Calculated properties

η-carbide-type Ni2OTi4, iron on the nickel site (Fe_{Ni}), 1 in 8 / r²SCAN / substitution energy 0.76 eV
IO6PbSc (space group P312), (11-20) face, 10.7 Å film / HSEsol / valence band maximum below the vacuum level 8.00 eV
AgAuCs2Te2 (space group P-6m2), (11-20) face, 7.1 Å film / GGA-PBEsol / EA 2.61 eV
AuCuNi2 (space group P4mm) / MACE-MPA-0 (machine-learned potential) / enthalpy of formation 0.07 eV per atom
AgCuIn4 (space group Cccm) / vdW-DF2 / electronic density of states near the Fermi level (within about 0.4 eV) 0.369 states/eV per atom
Al5GaN6 (space group Amm2), neutral missing gallium atom (v_{Ga}), 48-atom cell / r2SCAN+D3(BJ) / calculated maximum gap around the Fermi energy 3.728 eV / calculated highest occupied to lowest unoccupied eigenvalue gap 0.000 eV
Au6AgSn8 (space group R-3), As substituting for Sn (6-fold site), 1 in 16 / GGA-PBEsol / electronic density of states near the Fermi level (within about 0.4 eV) 0.404 states/eV per atom
Al2Cu3Ti5 (space group P3m1), neutral missing copper atom (v_{Cu}) (site 1 of 3), 40-atom cell, from the pure elements / PET-MAD-S 1.6 (machine-learned potential) / E_f 1.09 eV
Cs2HPbSb (space group P21/m), (010) face, 7.0 Å film / GGA-PBEsol / EA 2.25 eV
AgCo2Ni (space group P4mm) / EAM (force field) / minimum optical phonon frequency ω_min at the Γ point (imaginary modes negative) 97.84 cm⁻¹
AsGa2In2P3 (space group P3m1), (11-20) face, 6.0 Å film / r²SCAN / surface energy per unit area 0.64 J/m^2
La2MgO4 (space group Cmce), (110) face, 5.0 Å film / LDA (remark: doubtful: it includes the strain energy of another functional's geometry) / surface energy per unit area 1.27 J/m^2